First-principles data

ZnBF5 (C2/c, no. 15), Bi substitutional on Zn, 1 out of 4; r2SCAN meta-GGA; substitution energy E_sub: 2.2 eV
Cd3SSeTe (Cc, no. 9); HSE06 hybrid DFT; computed lowest direct bandgap: 1.525 eV; hole effective mass (harmonic mean over directions): 0.351 mₑ
ZrTiSe2Te2, isolated sheet; HSE12; IP: 5.0 eV
Sr3PdGa3 (P-1, no. 2), neutral interstitial H atom, 28-site supercell; vdW-DF-cx; D(E) averaged from about 0.4 eV below to about 0.4 eV above EF: 0.680 states/eV per atom